DFT results

Formula; Space group; Case; Theory; Result
Sr3Ir2O7; P2/c; 193Ir Mössbauer spectrum; r2SCAN meta-GGA; isomer shift against Ir metal (Ir) -1.24 mm/s
Zn4Ga3Al; C2/m; -; r2SCAN meta-GGA; "colour CIELAB (L*) 92; colour CIELAB (a*) 0.00; colour CIELAB (b*) 0.00; colour CIELAB (C*) 0.00"
C₁₂H₁₄O₆; P2₁/c; -; HSE06 hybrid DFT; "calculated least direct gap 3.21 eV; calculated band gap with spin-orbit coupling 3.17 eV"
Tm2(CO3)3; I213; -; r2SCAN meta-GGA; mean electron effective mass 4.30 electron masses
Au₅Pd₆V; Immm; -; r2SCAN meta-GGA; "mean Bader basin volume (V) 10.3 Å³; mean Bader basin volume (Pd) 15.5 Å³; mean Bader basin volume (Au) 17.5 Å³"
Ba3SnTa2O9; P-3m1; -; r2SCAN shifted to the HSE06 gap; "calculated onset above band gap 0.33 eV; onset of direct absorption at 10 per μm 3.20 eV; direct absorption at 589 nm 0.00 per μm; efficiency of an ideal solar cell 0.5 μm thick by direct absorption 6.6 %"
Pu₂CeTl₃S₆; C2/m; -; r2SCAN+rVV10; volume 27 Å³ per atom
Cu₁₅Ge₄; I4̄3d; -; r2SCAN meta-GGA; "field gradient Vzz (Ge) -0.28 ×10²¹ V/m²; field gradient's asymmetry (Ge) 0.00; quadrupole coupling size (Ge) 1.31 MHz; highest NQR line (Ge) 0.219 MHz"